When Heusler YCu2In [Fm-3m] is calculated with DFT-r2SCAN, the interband part of Im ε(ω) at a photon energy of 3 eV is 13 and the interband part of Im ε(ω) at a photon energy of 5 eV is 8.6. When the Sc-Pt-Zn compound ScPtZn₂ [Fm3̄m] is calculated with DFT-r2SCAN, the interband part of Im ε(ω) at a photon energy of 3 eV is 9.2 and the interband part of Im ε(ω) at a photon energy of 5 eV is 14. When calcium nickel silicide (CaNi₄Si₂) [I4/mcm] is calculated with DFT-r2SCAN, the interband part of Im ε(ω) at a photon energy of 3 eV is 9.0 and the interband part of Im ε(ω) at a photon energy of 5 eV is 7.9. We ran r2SCAN+rVV10 on lead sulfide (Pb₆S₅) [C2/m] and found that its interband part of Im ε(ω) at a photon energy of 0.5 eV is 26, its interband part of Im ε(ω) at a photon energy of 0.75 eV is 23, its interband part of Im ε(ω) at a photon energy of 1 eV is 27, its interband part of Im ε(ω) at a photon energy of 1.25 eV is 18, its interband part of Im ε(ω) at a photon energy of 1.5 eV is 12 and its interband part of Im ε(ω) at a photon energy of 2 eV is 7.5. When the Ca-Rh-Al compound Ca₂Rh₂Al₃ [C2/m] is calculated with DFT-r2SCAN, the interband part of Im ε(ω) at a photon energy of 3 eV is 9.7 and the interband part of Im ε(ω) at a photon energy of 5 eV is 4.2. We ran DFT-r2SCAN on the V-Fe-Co-Sn compound VFeCoSn [F4̄3m] and found that its interband part of Im ε(ω) at a photon energy of 0.5 eV is 17, its interband part of Im ε(ω) at a photon energy of 0.75 eV is 27, its interband part of Im ε(ω) at a photon energy of 1 eV is 42, its interband part of Im ε(ω) at a photon energy of 1.25 eV is 42, its interband part of Im ε(ω) at a photon energy of 1.5 eV is 32 and its interband part of Im ε(ω) at a photon energy of 2 eV is 23. When VRh3 [Pmmn] is calculated with DFT-r2SCAN, the interband part of Im ε(ω) at a photon energy of 0.5 eV is 84, the interband part of Im ε(ω) at a photon energy of 0.75 eV is 69, the interband part of Im ε(ω) at a photon energy of 1 eV is 65, the interband part of Im ε(ω) at a photon energy of 1.25 eV is 65, the interband part of Im ε(ω) at a photon energy of 1.5 eV is 60 and the interband part of Im ε(ω) at a photon energy of 2 eV is 61. When strontium indium silicide (Sr₂InSi₂) [Cmmm] is calculated with DFT-r2SCAN, the interband part of Im ε(ω) at a photon energy of 0.5 eV is 9.8, the interband part of Im ε(ω) at a photon energy of 0.75 eV is 9.0, the interband part of Im ε(ω) at a photon energy of 1 eV is 13, the interband part of Im ε(ω) at a photon energy of 1.25 eV is 14, the interband part of Im ε(ω) at a photon energy of 1.5 eV is 15 and the interband part of Im ε(ω) at a photon energy of 2 eV is 13. When platinum copper germanide (Pt₄Cu₃Ge) [I4/mmm] is calculated with DFT-r2SCAN, the interband part of Im ε(ω) at a photon energy of 3 eV is 13 and the interband part of Im ε(ω) at a photon energy of 5 eV is 6.4. When yttrium rhodium silicide (YRh₆Si₄) [P6̄m2] is calculated with DFT-r2SCAN, the interband part of Im ε(ω) at a photon energy of 0.5 eV is 26, the interband part of Im ε(ω) at a photon energy of 0.75 eV is 35, the interband part of Im ε(ω) at a photon energy of 1 eV is 30, the interband part of Im ε(ω) at a photon energy of 1.25 eV is 28, the interband part of Im ε(ω) at a photon energy of 1.5 eV is 26 and the interband part of Im ε(ω) at a photon energy of 2 eV is 22. When the Ag-Zn-Al compound Ag₄Zn₃Al₂ [P1̄] is calculated with DFT-r2SCAN, the interband part of Im ε(ω) at a photon energy of 3 eV is 15 and the interband part of Im ε(ω) at a photon energy of 5 eV is 2.7. When strontium zinc aluminum silicide (Sr₄Zn₂AlSi₅) [P6̄m2] is calculated with DFT-r2SCAN, the interband part of Im ε(ω) at a photon energy of 0.5 eV is 15, the interband part of Im ε(ω) at a photon energy of 0.75 eV is 8.2, the interband part of Im ε(ω) at a photon energy of 1 eV is 8.2, the interband part of Im ε(ω) at a photon energy of 1.25 eV is 13, the interband part of Im ε(ω) at a photon energy of 1.5 eV is 12 and the interband part of Im ε(ω) at a photon energy of 2 eV is 8.7. When the La-Ir compound La₃Ir₂ [R3̄] is calculated with DFT-r2SCAN, the interband part of Im ε(ω) at a photon energy of 3 eV is 16 and the interband part of Im ε(ω) at a photon energy of 5 eV is 8.4. When the La-Pd-Cu compound La₂Pd₅Cu₂ [P4/mmm] is calculated with DFT-r2SCAN, the interband part of Im ε(ω) at a photon energy of 0.5 eV is 40, the interband part of Im ε(ω) at a photon energy of 0.75 eV is 36, the interband part of Im ε(ω) at a photon energy of 1 eV is 24, the interband part of Im ε(ω) at a photon energy of 1.25 eV is 23, the interband part of Im ε(ω) at a photon energy of 1.5 eV is 19 and the interband part of Im ε(ω) at a photon energy of 2 eV is 19. When ZnGa4 [Fmmm] is calculated with DFT-r2SCAN, the interband part of Im ε(ω) at a photon energy of 0.5 eV is 134, the interband part of Im ε(ω) at a photon energy of 0.75 eV is 73, the interband part of Im ε(ω) at a photon energy of 1 eV is 34, the interband part of Im ε(ω) at a photon energy of 1.25 eV is 28, the interband part of Im ε(ω) at a photon energy of 1.5 eV is 21 and the interband part of Im ε(ω) at a photon energy of 2 eV is 13. When the Y-V-Co compound YV₂Co₂ [I4/mmm] is calculated with DFT-r2SCAN, the interband part of Im ε(ω) at a photon energy of 3 eV is 19 and the interband part of Im ε(ω) at a photon energy of 5 eV is 9.3.